Simulation summary

According to RPBE//rev-vdW-DF2, SiH3 adsorbed on Mo(321) precovered with 3.0 (CH3)3CN per nm² (1.67 nm² cell) (remark: the same calculation in rev-vdW-DF2 missed its lab check on clean surfaces; the layer has a lower arrangement that the search missed; the search may have missed a lower arrangement of the layer; the clean surface's cell may differ in width) has a shift in adsorption energy vs. the clean surface (positive if weaker) of 0.17 eV.

According to RPBE//rev-vdW-DF2, CH₃CHOH on the Ru(0001) surface at a 2,4-dimethylpentadienyl precoverage of 1.3 nm⁻² (1.59 nm² cell, dmpd: 2,4-dimethylpentadienyl) (remark: the same calculation in rev-vdW-DF2 missed its lab check on clean surfaces; the clean surface's cell may differ in width) has a shift in adsorption energy vs. the clean surface (positive if weaker) of 0.19 eV.

According to optB88-vdW//rev-vdW-DF2, adsorbed Rh(C₂H₄)₂(acac) on rhodium (111) carrying 5.1 C₂H₅/nm² (1.57 nm² cell, acac: acetylacetonate) (remark: the same calculation in rev-vdW-DF2 missed its lab check on clean surfaces; it may split as it lands; it binds differently on the clean surface) has a shift in adsorption energy vs. the clean surface (positive if weaker) of 1.52 eV.